DFT results

Q: What does optB88-vdW on rev-vdW-DF2 geometries give for an ordered monolayer of the alcohol C10H5F17O (R-OH → RO* + H*, R = 1H,1H,2H,2H-perfluorodecyl, H* on a surface anion) on uncoated AlN(10-10) substrate (coverage 2.16 molecules nm⁻², 1 per surface cell) (remark: not checked against measurements)?
A: The reaction energy per molecule (from the uncoated surface and the gas, negative if favourable) is -4.52 eV.

Task: estimate the rev-vdW-DF2 result for an ordered monolayer of C6H6O (R-OH → RO* + H*, R = phenyl, H* on a surface anion) on bare tetragonal SrTiO3(001), TiO2-ended (4.95 molecules per nm², 3 per cell) (remark: not checked against measurements).
Answer: reaction energy per molecule (from the uncoated surface and the gas, negative if favourable) -1.62 eV and reaction energy per area (from the uncoated surface and the gas, negative if favourable) -8.0 eV/nm²

Q: What does optB88-vdW on rev-vdW-DF2 geometries give for an ordered monolayer of the alkyne C10H18 (R-C≡CH → RCC* + ½ H2, R = octyl) on pristine Ni(111) (coverage 3.85 molecules nm⁻², 1 per surface cell) (remark: not checked against measurements)?
A: The reaction energy per molecule (from the uncoated surface and the gas, negative if favourable) is -2.60 eV.

Task: estimate the BEEF-vdW on rev-vdW-DF2 geometries result for an ordered monolayer of the aminosilane C10H17NSi (O-H* + R-SiMe2(NMe2) → O-SiMe2R* + HNMe2, R = phenyl) on hydroxylated monoclinic HfO2(-111) with terminal and bridging OH densities of 2.3 and 2.3 nm⁻² respectively (coverage 2.29 molecules nm⁻², 1 per surface cell) (remark: not checked against measurements).
Answer: reaction energy per molecule (from the uncoated surface and the gas, negative if favourable) -1.17 eV

Q: What does optB88-vdW on rev-vdW-DF2 geometries give for an ordered monolayer of the sulfonic acid C6H6O3S (R-SO3H → RSO3* + ½ H2, R = phenyl) on pristine Ag(111) (coverage 3.97 molecules nm⁻², 2 per surface cell) (remark: not checked against measurements)?
A: The reaction energy per molecule (from the uncoated surface and the gas, negative if favourable) is -1.38 eV.

Q: What does BEEF-vdW on rev-vdW-DF2 geometries give for an ordered monolayer of the phosphonic acid C10H6F17O3P (R-PO(OH)2 → RPO3H* + H*, R = 1H,1H,2H,2H-perfluorodecyl, H* on a surface anion) on clean hexagonal La2O3(0001) slab (coverage 2.49 molecules nm⁻², 1 per surface cell) (remark: not checked against measurements; protons moved, so the layer isn't quite the equation's product; includes a rearrangement of the surface)?
A: The reaction energy per molecule (from the uncoated surface and the gas, negative if favourable) is -3.99 eV.

Task: estimate the rev-vdW-DF2 result for an ordered monolayer of the phosphonic acid C7H9O3P (R-PO(OH)2 → RPO3H* + ½ H2, R = benzyl) on bare Ir(111) (4.49 molecules per nm², 2 per cell) (remark: not checked against measurements; a thicker slab probably binds a little more strongly).
Answer: reaction energy per molecule (from the uncoated surface and the gas, negative if favourable) -1.50 eV and reaction energy per area (from the uncoated surface and the gas, negative if favourable) -6.7 eV/nm²

Q: What does rev-vdW-DF2 give for an ordered monolayer of the sulfonic acid C4H10O3S (R-SO3H → RSO3* + ½ H2, R = butyl) on bare TiN(100) (4.48 molecules per nm², 2 per cell) (remark: not checked against measurements)?
A: The reaction energy per molecule (from the uncoated surface and the gas, negative if favourable) is -2.84 eV, the reaction energy per area (from the uncoated surface and the gas, negative if favourable) is -12.7 eV/nm² and the work function of the uncoated surface is 3.19 eV.

Q: What does optB88-vdW on rev-vdW-DF2 geometries give for an ordered monolayer of the silanetriol C11H26O4Si (O-H* + R-Si(OH)3 → O-Si(OH)2R* + H2O, R = 11-hydroxyundecyl) on fully OH-capped 4H-SiC(0001) surface, one OH per topmost Si (coverage 4.88 molecules nm⁻², 2 per surface cell) (remark: not checked against measurements; on the hexagonally stacked one of this polytype's two terraces; the silanes aren't cross-linked)?
A: The reaction energy per molecule (from the uncoated surface and the gas, negative if favourable) is -1.21 eV.

Task: estimate the optB88-vdW on rev-vdW-DF2 geometries result for an ordered monolayer of the thiol C11H25NS (R-SH → RS* + H*, R = 11-aminoundecyl, H* on a surface anion) on bare rutile SnO2(110) (3.11 molecules per nm², 2 per cell) (remark: not checked against measurements; sensitive to the slab's thickness).
Answer: reaction energy per molecule (from the uncoated surface and the gas, negative if favourable) -3.16 eV

Task: estimate the optB88-vdW on rev-vdW-DF2 geometries result for an ordered monolayer of the carboxylic acid C19H38O2 (R-COOH → RCOO* + H*, R = octadecyl, H* on a surface anion) on uncoated RuO2(110) substrate (coverage 2.55 molecules nm⁻², 1 per surface cell) (remark: not checked against measurements; r2SCAN+rVV10's magnetism here may be an artefact; without spin, though the layer may be magnetic).
Answer: reaction energy per molecule (from the uncoated surface and the gas, negative if favourable) -4.76 eV

Q: What does rev-vdW-DF2 give for an ordered monolayer of the amine C4H11N (R-NH2 → RNH2*, R = butyl) on bare Ti(0001) (3.85 molecules per nm², 2 per cell) (remark: not checked against measurements; r2SCAN+rVV10's magnetism here may be an artefact; without spin, though the layer may be magnetic)?
A: The reaction energy per molecule (from the uncoated surface and the gas, negative if favourable) is -1.39 eV and the reaction energy per area (from the uncoated surface and the gas, negative if favourable) is -5.3 eV/nm².